GGA-PBEsol predicts that the neutral Te vacancy (V_Te) (next to 3 Cd and 1 Mn) in monoclinic MnCdTe₂ [Cm, no. 8] (32-atom cell) has a mean outward displacement of first-shell atoms from the defect site of -0.408 Å and a largest host-atom relaxation distance of 0.957 Å.
GGA-PBEsol predicts that a neutral Hf vacancy in HfTiC2 [R-3m] (28-atom cell) has a mean outward displacement of first-shell atoms from the defect site of 0.066 Å and a largest host-atom relaxation distance of 0.068 Å.
GGA-PBEsol gives the neutral Cu vacancy (V_Cu) in orthorhombic Al₅Cu [Cmmm, no. 65] (36-atom cell) a mean outward displacement of first-shell atoms from the defect site of -0.005 Å and a largest host-atom relaxation distance of 0.024 Å.
r²SCAN predicts that a neutral Ti vacancy in ε-Ti2N [P42/mnm] (24-atom cell) has a mean outward displacement of first-shell atoms from the defect site of 0.028 Å and a largest host-atom relaxation distance of 0.113 Å.
GGA-PBE predicts that a neutral Ta-on-Co antisite in TaNbCo4 [F-43m] (24-atom cell) has a mean outward displacement of first-shell atoms from the defect site of 0.038 Å and a largest host-atom relaxation distance of 0.114 Å.
GGA-PBE predicts that the neutral N vacancy (V_N) (next to 4 Mo and 2 W) in orthorhombic MoWN₂ [Pmm2, no. 25] (32-atom cell) has a mean outward displacement of first-shell atoms from the defect site of -0.004 Å and a largest host-atom relaxation distance of 0.080 Å.
r²SCAN gives the neutral P vacancy (V_P) (site 2 of 2) in orthorhombic Al₂In₂P₃As [Pmm2, no. 25] (32-atom cell) a mean outward displacement of first-shell atoms from the defect site of -0.121 Å and a largest host-atom relaxation distance of 0.462 Å.
GGA-PBE predicts that the neutral Sc vacancy (V_Sc) in rhombohedral InScO₃ [R32, no. 155] (40-atom cell) has a mean outward displacement of first-shell atoms from the defect site of 0.229 Å and a largest host-atom relaxation distance of 0.319 Å.
GGA-PBE predicts that a neutral Mo vacancy (site 1 of 2) in NbMoN2 [P3m1] (32-atom cell) has a mean outward displacement of first-shell atoms from the defect site of 0.050 Å and a largest host-atom relaxation distance of 0.177 Å.
r²SCAN predicts that a neutral O vacancy in NiAs-type BaO [P63/mmc] (36-atom cell) has a mean outward displacement of first-shell atoms from the defect site of 0.088 Å and a largest host-atom relaxation distance of 0.088 Å.
GGA-PBEsol predicts that the neutral Ge vacancy (V_Ge) in rhombohedral GeTe (under -1.5% of biaxial strain in the (0001) plane, 32-atom cell) has a mean outward displacement of first-shell atoms from the defect site of -0.010 Å and a largest host-atom relaxation distance of 0.134 Å.
GGA-PBEsol predicts that the neutral P vacancy (V_P) in rhombohedral Ga₂NP [R3m, no. 160] (28-atom cell) has a mean outward displacement of first-shell atoms from the defect site of -0.218 Å and a largest host-atom relaxation distance of 0.395 Å.
GGA-PBE gives the neutral Co vacancy (V_Co) (site 1 of 3) in orthorhombic NiCo₅Fe₆ [Pmmm, no. 47] (24-atom cell) a mean outward displacement of first-shell atoms from the defect site of -0.099 Å and a largest host-atom relaxation distance of 0.107 Å.
GGA-PBEsol predicts that the neutral S vacancy (V_S) (next to 4 Zn) in trigonal Zn₂MgS₂Se [P3m1, no. 156] (24-atom cell) has a mean outward displacement of first-shell atoms from the defect site of -0.100 Å and a largest host-atom relaxation distance of 0.705 Å.
GGA-PBEsol predicts that a neutral Ga vacancy (site 1 of 2) in AlGaN2 [P3m1] (32-atom cell) has a mean outward displacement of first-shell atoms from the defect site of 0.183 Å and a largest host-atom relaxation distance of 0.237 Å.
GGA-PBEsol gives a neutral La vacancy in LaScIr4 [F-43m] (24-atom cell) a mean outward displacement of first-shell atoms from the defect site of -0.164 Å and a largest host-atom relaxation distance of 0.661 Å.
PBE+D3(BJ) predicts that the neutral Mo vacancy (V_Mo) in hexagonal MoTaSe₄ [P6̄m2, no. 187] (24-atom cell) has a mean outward displacement of first-shell atoms from the defect site of -0.049 Å and a largest host-atom relaxation distance of 0.070 Å.
r²SCAN gives a neutral O vacancy (site 4 of 4) in Re3MoO12 [P4/mmm] (32-atom cell) a mean outward displacement of first-shell atoms from the defect site of 0.095 Å and a largest host-atom relaxation distance of 0.163 Å.
LDA gives the neutral Ru vacancy (V_Ru) in tetragonal AlRu₂Nb [P4/mmm, no. 123] (32-atom cell) a mean outward displacement of first-shell atoms from the defect site of -0.035 Å and a largest host-atom relaxation distance of 0.097 Å.
GGA-PBE predicts that a neutral Si vacancy in fluorite-type CoSi2 [Fm-3m] (24-atom cell) has a mean outward displacement of first-shell atoms from the defect site of -0.013 Å and a largest host-atom relaxation distance of 0.015 Å.
GGA-PBEsol gives a neutral Hf vacancy (site 3 of 3) in TiHf3NbC5 [Cm] (30-atom cell) a mean outward displacement of first-shell atoms from the defect site of 0.104 Å and a largest host-atom relaxation distance of 0.117 Å.
GGA-PBE gives a neutral Si-on-Mo antisite (Si_Mo) in cubic CoMoSi [F4̄3m, no. 216] (24-atom cell) a mean outward displacement of first-shell atoms from the defect site of 0.011 Å and a largest host-atom relaxation distance of 0.018 Å.
GGA-PBEsol predicts that the neutral Te vacancy (V_Te) in rocksalt PbTe (32-atom cell) has a mean outward displacement of first-shell atoms from the defect site of -0.115 Å and a largest host-atom relaxation distance of 0.519 Å.
r²SCAN gives a neutral As-on-Se antisite in Tl3AsSe3 [R3m] (28-atom cell) a mean outward displacement of first-shell atoms from the defect site of -0.015 Å and a largest host-atom relaxation distance of 0.096 Å.
GGA-PBEsol predicts that a neutral Si vacancy in Sn3Ge2Si [P3m1] (24-atom cell) has a mean outward displacement of first-shell atoms from the defect site of -0.473 Å and a largest host-atom relaxation distance of 1.919 Å.
GGA-PBE predicts that a neutral N vacancy (site 2 of 4) in Ge3Si3N8 [C2] (28-atom cell) has a mean outward displacement of first-shell atoms from the defect site of -0.089 Å and a largest host-atom relaxation distance of 0.234 Å.
PBE+D3(BJ) predicts that a neutral S-on-Se antisite (S_Se) (site 3 of 3) in trigonal GaIn₃Se₃S [P3m1, no. 156] (32-atom cell) has a mean outward displacement of first-shell atoms from the defect site of -0.028 Å and a largest host-atom relaxation distance of 0.029 Å.
r²SCAN predicts that the neutral Cd vacancy (V_Cd) (site 4 of 4) in monoclinic Cd₂PbSeTe₂ [Cm, no. 8] (36-atom cell) has a mean outward displacement of first-shell atoms from the defect site of -0.117 Å and a largest host-atom relaxation distance of 0.246 Å.
GGA-PBEsol predicts that a neutral Ge-on-Al antisite (Ge_Al) in trigonal Al₂LaGe₂ [P3̄m1, no. 164] (under -1.5% of biaxial strain in the (0001) plane, 45-atom cell) has a mean outward displacement of first-shell atoms from the defect site of 0.024 Å and a largest host-atom relaxation distance of 0.092 Å.
GGA-PBEsol gives the neutral Si vacancy (V_Si) (site 13 of 15) in trigonal GeSi₁₅ [P3m1, no. 156] (48-atom cell) a mean outward displacement of first-shell atoms from the defect site of -0.349 Å and a largest host-atom relaxation distance of 0.636 Å.
GGA-PBEsol predicts that a neutral Cr-on-Ta antisite in CrTaO4 [Cmmm] (24-atom cell) has a mean outward displacement of first-shell atoms from the defect site of -0.001 Å and a largest host-atom relaxation distance of 0.112 Å.
r²SCAN predicts that the neutral N vacancy (V_N) (next to 3 Ti and 3 Zr) in rhombohedral Ti₂Zr₂CN₃ [R3m, no. 160] (32-atom cell) has a mean outward displacement of first-shell atoms from the defect site of 0.060 Å and a largest host-atom relaxation distance of 0.098 Å.